DFT results

Task: estimate the r2SCAN meta-GGA result for diffusion of interstitial Mn in InP (zinc-blende, doubly positive, unpaired electrons: 5).
Answer: energy barrier for migration in three dimensions 1.00 eV

Task: estimate the r2SCAN meta-GGA result for diffusion of interstitial Li in ZnO (wurtzite, singly positive) (remark: this method missed its lab check).
Answer: energy barrier to migration along [0 0 1] 0.64 eV

Q: What does r2SCAN meta-GGA give for V_O migration in BeO (wurtzite, doubly positive) (remark: not checked against measurements)?
A: The Em (shortest jump, 2.68 Å) is 2.24 eV.

Q: What does r2SCAN on a learned potential's paths give for V_Ca migration in CaAl2O(BO3)2 (space group R-3c, rhombohedral) (ion charge: 2, path: the easiest)?
A: The barrier height for migration is 3.35 eV.

Q: What does RPA+ on HSE06's orbitals give for diffusion of interstitial Al in ZrO2 (monoclinic, triply positive) (remark: this method missed its lab check)?
A: The diffusion barrier in the (1 0 0) plane is 2.40 eV.

Task: estimate the r2SCAN on a learned potential's paths result for B migration by the interstitial mechanism in RuB (space group P-6m2) (path: the easiest).
Answer: barrier height for migration 0.90 eV

Q: What does CCSD(T) embedded in RPA+ give for Si migration by the interstitial mechanism in La2O3 (hexagonal, charge 0) (remark: r2SCAN's value in the smaller cell, where this and the later corrections are taken, differs from the larger cell's by 0.21 eV; this method missed its lab check)?
A: The diffusion barrier in the (0 0 1) plane is 1.09 eV.

Task: estimate the HSE06 on a learned potential's paths result for diffusion of interstitial Cd in CdGaSbS (space group R3m, rhombohedral) (ion charge: 2, path: the easiest).
Answer: barrier height for migration 0.31 eV

Q: What does r2SCAN meta-GGA give for diffusion of interstitial Fe in ZnTe (zinc-blende, net charge 0, unpaired electrons: 2) (remark: The search reached its limit of time before it had tried every likely hop, so a lower path is likelier than usual; By HSE06's final energies the form with 4 unpaired electrons is 0.06 eV lower, but its own barrier failed a test; this method missed its lab check)?
A: The energy barrier for migration in three dimensions is 0.47 eV.

Q: What does r2SCAN on a learned potential's paths give for Vac_V migration in body-centered cubic V (path: the easiest)?
A: The barrier height for migration is 0.57 eV.

Q: What does r2SCAN meta-GGA give for diffusion of interstitial Be in Si3N4 (space group P63/m, hexagonal) (β-phase, doubly positive)?
A: The migration energy (Em) parallel to [0 0 1] is 0.32 eV and the upper-bound migration barrier for 3D percolation is 1.18 eV.

Q: What does r2SCAN on a learned potential's paths give for V_Y migration in rock-salt YN (ion charge: 3, path: the easiest)?
A: The barrier height for migration is 3.02 eV.

Task: estimate the r2SCAN meta-GGA result for Zr migration by the vacancy mechanism in SnO2 (space group P42/mnm) (rutile, on Sn's site, paired with a vacancy of Sn, charge -4).
Answer: 3D migration energy barrier Em 3.35 eV and highest saddle-point energy for solute jumps 3.35 eV

Task: estimate the r2SCAN meta-GGA result for diffusion of interstitial N in GeO2 (rutile, singly positive) (remark: this method missed its lab check).
Answer: energy barrier for migration in three dimensions 0.93 eV

Task: estimate the HSE06 on a learned potential's paths result for Sr migration by the vacancy mechanism in SrIrO4 (space group C2/c) (charge: 2, path: the easiest).
Answer: barrier height for migration 0.65 eV

Q: What does HSE06 hybrid DFT give for diffusion of interstitial Br in MoS2 (space group P63/mmc, hexagonal) (bulk 2H, singly positive) (remark: The test that the top is a first-order saddle didn't settle)?
A: The migration energy in the (0 0 1) plane is 0.25 eV.